formula; space group; functional; remark; D(E) averaged from about 0.4 eV below to about 0.4 eV above E_F [states/eV per atom]; spin polarization near the Fermi level [%]; highest spin magnetic moment among all atomic sites [Bohr magnetons]; orbital moment of the most magnetic element [Bohr magnetons]
HfTiMnRu; F-43m; r2SCAN; doubtful; 0.724; -67.65; 1.687; 0.018